DFT results

BaSb<sub>2</sub>O<sub>6</sub> [P-31m, #162], La<sub>Ba</sub> defect, in the growth that favours it most
functional: r²SCAN with HSE06 band edges
remark: further charges may be stable
charge-state +1 formation energy (E<sub>F</sub> at the VB maximum): -3.02 eV
charge-state -1 formation energy (E<sub>F</sub> at the VB maximum): 6.54 eV

ordered Cd<sub>0.8</sub>Zn<sub>0.2</sub>Se [R3m, #160], Cd<sub>i</sub> defect, in the growth that favours it most
functional: r²SCAN+rVV10 with HSE06 band edges
remark: further charges may be stable
defect formation energy E^f for a mid-gap Fermi level: 0.35 eV

Ca<sub>4</sub>Bi<sub>2</sub>O [I4/mmm, #139], Bi<sub>O</sub> defect
functional: r²SCAN+rVV10 with HSE06 band edges
ZPL (h⁺ capture at q = -1): 0.89 eV

CeSnOS<sub>2</sub> [P4/nmm, #129]
functional: r2SCAN
absorption cross section per unit volume of a small sphere in water from 400 to 700 nm: 9.2 μm²/μm³
absorption cross section per unit volume of a small sphere in water from 700 to 1350 nm: 14 μm²/μm³